Task: estimate the HSE06 result for substitutional indium on the cadmium site (site 2 of 2) in trigonal ZnCd2Se3 (space group P3m1) (1/8 substitution) (remark: doubtful: it includes the strain energy of another functional's geometry).
Answer: ΔE_sub 1.2 eV

Task: estimate the r2SCAN+SOC result for Sc substituting for Ti in TiNi2ZnAl4 (space group I4/mmm) (1 in 4) (remark: doubtful: it includes the strain energy of another functional's geometry).
Answer: ΔE_sub 0.2 eV

Task: estimate the LDA result for Si substituting for Zn in ilmenite-type ZnGeO3 (space group R-3) (1 in 8) (remark: doubtful: it includes the strain energy of another functional's geometry).
Answer: ΔE_sub 2.2 eV

Task: estimate the GGA-PBEsol result for substitutional germanium on the arsenic site in orthorhombic AlGa3P2As2 (space group Amm2) (1/8 substitution).
Answer: ΔE_sub 1.4 eV

Q: What does LDA give for Ca substituting for Na (site 1 of 2) in Na2AgPbCl6 (space group R3) (1 in 8) (remark: doubtful: it includes the strain energy of another functional's geometry)?
A: The ΔE_sub is -3.3 eV.

Q: What does SevenNet-0 (machine-learned potential) give for substitutional phosphorus on the oxygen site in 2H-AlAgO2 (1/16 substitution)?
A: The ΔE_sub is 4.6 eV.

Task: estimate the WC result for substitutional molybdenum on the zirconium site (next to 6 Au and 4 Pt) in tetragonal Au3PtZr2 (space group P4mm) (1/8 substitution) (remark: doubtful: it includes the strain energy of another functional's geometry).
Answer: ΔE_sub 3.3 eV

Task: estimate the PET-MAD-S 1.6 (machine-learned potential) result for substitutional germanium on the silicon site in hexagonal YSi2 (1/16 substitution).
Answer: ΔE_sub 0.0 eV

Task: estimate the HSE06 result for Li substituting for Pd in Y3Pd2Zn (space group P4/mmm) (1 in 8) (remark: doubtful: it includes the strain energy of another functional's geometry).
Answer: ΔE_sub 2.0 eV

Q: What does BEEF-vdW give for substitutional platinum on the palladium site in monoclinic Sn4Pd (space group C2/m) (1/6 substitution) (remark: doubtful: it includes the strain energy of another functional's geometry)?
A: The ΔE_sub is -0.2 eV.

Task: estimate the OFR2 result for substitutional cadmium on the indium site in rhombohedral BiInO2 (space group R-3m) (1/7 substitution) (remark: doubtful: it includes the strain energy of another functional's geometry).
Answer: ΔE_sub 1.1 eV

Q: What does GGA-PBEsol give for substitutional silicon on the arsenic site (site 5 of 6) in triclinic Ga5BAs6 (space group P1) (1/24 substitution) (remark: doubtful)?
A: The ΔE_sub is 0.6 eV.

Task: estimate the HSE06+D3(BJ) result for substitutional platinum on the niobium site in 1T-NbS2 (space group P-3m1) (1/9 substitution).
Answer: ΔE_sub 2.9 eV

Task: estimate the GGA-PBEsol result for substitutional chlorine on the oxygen site in R-phase FeBiO3 (1/18 substitution).
Answer: ΔE_sub 2.1 eV

Q: What does r2SCAN+rVV10 give for substitutional manganese on the titanium site (site 2 of 2) in rhombohedral Ti3La4O12 (space group R-3) (1/6 substitution)?
A: The ΔE_sub is 4.0 eV.

Q: What does LDA give for substitutional bismuth on the silver site in rhombohedral AgRhF6 (space group R-3) (1/4 substitution) (remark: doubtful: it includes the strain energy of another functional's geometry)?
A: The ΔE_sub is -4.5 eV.